Calculated properties

Crystal	System	Functional	Shortest bond from adsorbate Al to surface H [Å]	Largest change in Al-C bond length on adsorption [Å]
AlEt3 adsorbed on Ge(100)-(2×1), with one H on each dimer atom	coverage 0.78 per nm², intact	r²SCAN+rVV10	1.94	0.017